DFT results

crystal; system; functional; remark; result
H-covered Ge(111) surface; band of the rock of AsH2 bonded to Ge (one mode per cell) at the reacting site after the step AsH3(g) + H* → AsH2* + H2(g) (at a surface Ge atom), 1.2 nm² cell; rev-vdW-DF2; the product may have lower forms; harm. freq. 587 cm^-1
gas-phase dissociative ionization e⁻ + SiH2Me2 → SiHMe2 + H⁺ + 2 e⁻; -; B2GP-PLYP-D3(BJ)//ωB97X-D3(BJ); not checked against measurements; thermodynamic threshold energy at 0 K 17.46 eV